Calculated properties

At the r2SCAN+rVV10 level, Ti2Te3I (P-3m1) shows a formation energy per atom of -0.83 eV/atom.
According to r²SCAN, ordered AuI0.5Cl1.5 (Cc) has a formation energy per atom of -0.32 eV/atom.
According to r²SCAN, BeCl3Cs (Pm-3m) has a formation energy per atom of -1.59 eV/atom.
Measurements on NaHS (II, R-3m) find a formation enthalpy of -236.4 kJ/mol. At the r²SCAN level, sodium hydrosulfide (NaHS) (P3112) shows a formation energy per atom of -0.80 eV/atom.